DFT results

[r2SCAN meta-GGA] InGaZnO₄ quenched into the amorphous state at 3 K ps⁻¹, Ga atom (bonded to 4 O; 3.51 Å from the defect) at an O vacancy (charge 0; the missing O was bonded to 2 In and 1 Zn; nearest metals In at 1.8 Å, In at 1.9 Å, Zn at 2.0 Å, Ga at 3.0 Å and Zn at 3.4 Å) (remark: such values missed their lab check; a learned potential made the glass): ⁷¹Ga quadrupolar coupling constant C_Q = -23.8 MHz, asymmetry ηQ of the quadrupole coupling tensor = 0.24
[LAK on r2SCAN geometries] glassy Ga₂O₃, Ga atom (bonded to 5 O; 3.70 Å from the defect) at an O vacancy holding one H (charge +1; as H on metal; the missing O was bonded to 3 Ga; nearest metals Ga at 1.7 Å, Ga at 2.0 Å, Ga at 2.0 Å, Ga at 2.9 Å and Ga at 3.1 Å) (remark: such values missed their lab check; a learned potential made the glass; the sign means little, as η is near 1): ⁷¹Ga quadrupolar coupling constant C_Q = -16.5 MHz